Computed values

Crystal & Symmetry & Case & Theory & Remark & Ionization energy [eV] \\
\hline
Ba$_{2}$Sn$_{3}$O$_{8}$ & C2/m & (110)-oriented surface, terminated by O over O and Ba, from the bulk band edges & HSE06 & - & 6.15 \\
RbNdW$_{2}$O$_{8}$ & C2/c & (110)-oriented surface, terminated by O over 2 O, from the bulk band edges & HSE06 & 4f levels left out & 8.27 \\
AgCu$_{2}$TaS$_{4}$ & P$\bar{4}$2m & (100)-oriented surface, terminated by half a layer of Cu over 2 S, from the bulk band edges & r2SCAN & - & 4.79 \\
Eu$_{2}$PdH$_{4}$ & Pnma & (001)-oriented surface, terminated by EuPdH over H, from the bulk band edges & HSE06 & - & 3.31 \\
LaIr$_{3}$Si$_{7}$ & R$\bar{3}$c & (11$\bar{2}$3)-oriented surface, terminated by Si over Si and 2 Si, from the bulk band edges & r2SCAN & - & 4.32 \\
LiSrSb & Pnma & (100)-oriented surface, terminated by half a layer of Sr over Li, Sb, Sb, Li, 2 Sr and Li, from the bulk band edges & r2SCAN+rVV10 & The ionisation energy lies outside the usual range, so it may be wrong & 1.76 \\
Rb$_{2}$UO$_{2}$Cl$_{4}$·2H$_{2}$O & P$\bar{1}$ & (1$\bar{1}$0)-oriented surface, terminated by O over H, from the bulk band edges & r2SCAN & - & 7.18 \\
Ba$_{4}$HfRu$_{3}$O$_{12}$ & R$\bar{3}$m & (10$\bar{1}$1)-oriented surface, terminated by half a layer of Hf over Ba, from the bulk band edges & r2SCAN & - & 3.64 \\
GaO$_6$Sr$_2$W & No. 14 & (100) facet, top layer half a layer of Ga, then O, from the bulk band edges & r2SCAN+U & - & 3.90 \\
strontium bismuth tantalum oxide (SrBi$_{2}$Ta$_{2}$O$_{9}$) & Cmc2$_{1}$ & (100)-oriented surface, terminated by O over Bi, from the bulk band edges & HSE06 & - & 5.76 \\
Sr$_{4}$Te$_{3}$S & P2/c & (10$\bar{1}$)-oriented surface, terminated by Sr over Sr$_{2}$Te$_{3}$S, from the bulk band edges & r2SCAN+rVV10 & - & 4.59 \\
mullite-type Al$_{8}$O$_{5}$(BO$_{4}$)(BO$_{3}$)$_{3}$ & - & (100)-oriented surface, terminated by O (out of 3 O) over O (out of AlO$_{5}$), half a layer of Al, O, AlO$_{4}$ (out of AlO$_{5}$), 2 O (out of 3 O) and B, from the bulk band edges & HSE06 & - & 9.70 \\